crystal & symmetry & case & method & remark & result \\
\hline
LaY$_2$ & P$\bar{6}$m2 & +1.2% uniaxial strain along [11-20] & PET-OMAD-S (machine-learned potential) & - & strain energy per atom 0.579 meV/atom; uniaxial stress (tension positive) 0.443 GPa \\
α-BaSnP$_2$O$_8$ & - & +1.6% uniaxial strain along [001] & DFT (PBE) & - & strain energy per atom 1.232 meV/atom; uniaxial stress (tension positive) 1.633 GPa \\
Ti₃MoCN & Imm2 & -1.5% strain applied along the [010] axis & CHGNet 0.3.0 (machine-learned potential) & - & strain energy per atom 2.050 meV/atom; uniaxial stress (tension positive) -3.680 GPa \\
Ga5P3As2 & R3m & +2.4% biaxial strain in the (0001) plane & PET-MAD-S 1.6+D3(BJ) (machine-learned potential) & - & strain energy per atom 12.22 meV/atom; mean biaxial stress (tension positive) 3.784 GPa \\
HfNbSe4 & - & sheet, +0.5% uniaxial strain in its plane, at right angles to a shortest lattice vector & DFT (PBEsol) & - & strain energy per atom 0.108 meV/atom; 2D uniaxial stress σ (positive in tension) 0.333 N/m \\
HfZrSeS$_3$O$_2$ & - & freestanding sheet, -2% biaxial strain in its plane & PET-OMat-S (machine-learned potential) & - & strain energy per atom 6.713 meV/atom; average in-plane stress (tensile positive) -2.519 N/m \\
In3GaO6 & R3 & +0.8% biaxial strain in the (10-10) plane & DFT (PBEsol) & - & strain energy per atom 1.053 meV/atom; mean biaxial stress (tension positive) 2.021 GPa \\
ScPb$_2$SbO$_6$ & Fm$\bar{3}$m & +4.5% biaxial strain in the (001) plane, other dimensions held & DFT (PBEsol) & - & strain energy per atom 54.12 meV/atom; mean biaxial stress (tension positive) 12.99 GPa \\
2H-SiGe & - & -0.8% biaxial strain in the (0001) plane & DFT (PBEsol) & - & strain energy per atom 1.830 meV/atom; mean biaxial stress (tension positive) -1.688 GPa \\
PdNi$_3$ & Cmmm & -2.4% biaxial strain in the (100) plane & MEAM (force field) & - & strain energy per atom 15.20 meV/atom; mean biaxial stress (tension positive) -8.465 GPa \\
Ba$_2$SrTi$_3$O$_9$ & P4mm & -0.8% biaxial strain in the (001) plane & rigid-ion Morse (force field) & doubtful & strain energy per atom 1.155 meV/atom; mean biaxial stress (tension positive) -1.859 GPa \\
MnGeO3 & R3c & -1.2% biaxial strain in the (0001) plane & rigid-ion Morse (force field) & doubtful & strain energy per atom 4.149 meV/atom; mean biaxial stress (tension positive) -5.617 GPa \\
V$_6$Cu$_2$CO & P4/mmm & -1.5% biaxial strain in the (001) plane & PET-OMAD-S (machine-learned potential) & - & strain energy per atom 7.040 meV/atom; mean biaxial stress (tension positive) -6.676 GPa \\
PbZnSe$_2$ & R$\bar{3}$m & -3.6% biaxial strain in the (0001) plane, other dimensions held & SevenNet-l3i5 (machine-learned potential) & - & strain energy per atom 26.12 meV/atom; mean biaxial stress (tension positive) -5.172 GPa \\
LaLuO$_2$S & P3m1 & -0.75% biaxial strain in the (0001) plane & SevenNet-l3i5 (machine-learned potential) & - & strain energy per atom 1.210 meV/atom; mean biaxial stress (tension positive) -1.216 GPa \\
orthorhombic Ba$_2$LaCu$_3$O$_7$ & - & +3% biaxial strain in the (001) plane, other dimensions held & PET-OMAD-S (machine-learned potential) & - & strain energy per atom 21.64 meV/atom; mean biaxial stress (tension positive) 7.893 GPa \\
Ni$_6$GeSi & P4/mmm & +2% uniaxial strain along [001] & PET-OMat-S (machine-learned potential) & - & strain energy per atom 2.639 meV/atom; uniaxial stress (tension positive) 3.849 GPa \\
Cd4SSeTe2 & P3m1 & -1% uniaxial strain along [0001] & DFT (PBEsol) & - & strain energy per atom 0.597 meV/atom; uniaxial stress (tension positive) -0.546 GPa \\
PtSeTe & P3m1 & -1.2% uniaxial strain along [11-20] & MACE-MPA-0 (machine-learned potential) & doubtful: it relaxed to a cell whose proportions differ from the given one's by over 8% & strain energy per atom 0.941 meV/atom; uniaxial stress (tension positive) -1.039 GPa \\
HfTi$_3$O$_8$ & Pm & +2% biaxial strain in the (001) plane & PET-OMAD-S (machine-learned potential) & - & strain energy per atom 2.508 meV/atom; mean biaxial stress (tension positive) 1.287 GPa \\
RbLaS2 & R-3m & +1% biaxial strain in the (0001) plane & WC & - & strain energy per atom 1.294 meV/atom; mean biaxial stress (tension positive) 0.845 GPa \\
LiBaP & P$\bar{6}$2m & +1.6% biaxial strain in the (0001) plane & MACE-MPA-0 (machine-learned potential) & - & strain energy per atom 2.458 meV/atom; mean biaxial stress (tension positive) 0.928 GPa \\
TaNb$_2$P$_3$ & Fdd2 & +1.5% shear strain between [010] and [001] & MACE-MPA-0 (machine-learned potential) & - & strain energy per atom 1.214 meV/atom; tangential stress 1.672 GPa \\
layered LCO & R-3m, no. 166 & (11-20) in-plane biaxial strain of -1% & BLYP & - & strain energy per atom 1.527 meV/atom; mean biaxial stress (tension positive) -2.990 GPa \\
MgPb$_2$S$_2$Se & Immm & -3.6% biaxial strain in the (001) plane, other dimensions held & DFT (LDA) & - & strain energy per atom 31.22 meV/atom; mean biaxial stress (tension positive) -6.493 GPa \\
rock-salt CsBr & Fm-3m & -3% biaxial strain in the (001) plane & PBE+D4 & - & strain energy per atom 9.929 meV/atom; mean biaxial stress (tension positive) -1.163 GPa \\
Ba$_3$ZrTi$_2$O$_9$ & Pmm2 & +3.38% shear strain between [010] and [100] & DFT (PBE) & doubtful: the cell may not be fully relaxed & strain energy per atom 5.073 meV/atom; tangential stress 3.428 GPa \\
GaAlAsSb & P3m1 & +2% biaxial strain in the (0001) plane, other dimensions held & PBE+D3(BJ) & - & strain energy per atom 9.056 meV/atom; mean biaxial stress (tension positive) 2.770 GPa \\
Sb$_2$Te$_3$ & - & freestanding sheet, -3% biaxial strain in its plane & DFT (LDA) & - & strain energy per atom 15.91 meV/atom; average in-plane stress (tensile positive) -2.913 N/m \\
Si$_2$N$_2$O & Cmc2$_1$ & -3% biaxial strain in the (001) plane, other dimensions held & DFT (PBEsol) & - & strain energy per atom 20.48 meV/atom; mean biaxial stress (tension positive) -8.595 GPa \\
GaAl$_2$As$_3$ & P3m1 & +2% biaxial strain in the (11-20) plane, other dimensions held & PET-OMAD-S (machine-learned potential) & - & strain energy per atom 8.719 meV/atom; mean biaxial stress (tension positive) 2.930 GPa \\
TaW$_4$C$_5$ & P$\bar{6}$m2 & +3% biaxial strain in the (0001) plane & SevenNet-l3i5 (machine-learned potential) & - & strain energy per atom 40.59 meV/atom; mean biaxial stress (tension positive) 18.95 GPa \\